{"formula": "rock-salt InSe", "sg": "Fm-3m", "case": "Be substituting for In, 1 in 16", "xc": "DFT-r2SCAN", "remark": "doubtful: it includes the strain energy of another functional's geometry", "substitution energy E_sub [eV]": 0.39}
{"formula": "M-type LuTaO4", "sg": "C2/c", "case": "Fe substituting for Ta, 1 in 4", "xc": "DFT-PBEsol", "substitution energy E_sub [eV]": 7.40}
{"formula": "Ga4Al4Te3Se5", "sg": "P3m1, trigonal", "case": "P_Te (site 1 of 3), 1/9 substitution", "xc": "rVV10", "substitution energy E_sub [eV]": 0.75}
{"formula": "Pb3CdSSe3", "sg": "P1", "case": "Ga substituting for Cd, 1 in 4", "xc": "DFT-r2SCAN", "remark": "doubtful: the cells may differ in a second way, such as a distortion that only some of them made, so their differences needn't come from the stated change", "substitution energy E_sub [eV]": 1.04}
{"formula": "TaIrGe", "sg": "F-43m, cubic", "case": "Co_Ir, 1/8 substitution", "xc": "DFT-HSE06", "remark": "doubtful: it includes the strain energy of another functional's geometry", "substitution energy E_sub [eV]": 1.49}
{"formula": "Hf3C2Si", "sg": "P63/mmc", "case": "Nb substituting for Hf (3-fold site), 1 in 18", "xc": "DFT-HSE06", "remark": "doubtful: it includes the strain energy of another functional's geometry", "substitution energy E_sub [eV]": 0.55}
{"formula": "CrB-type niobium monoboride", "sg": "Cmcm, orthorhombic", "case": "P_B, 1/14 substitution", "xc": "r2SCAN+SOC", "remark": "doubtful: it includes the strain energy of another functional's geometry", "substitution energy E_sub [eV]": 0.74}
{"formula": "La2Ni4GeP3", "sg": "P-4m2, tetragonal", "case": "Sb_Ge, 1/4 substitution", "xc": "DFT-PBEsol", "substitution energy E_sub [eV]": 0.91}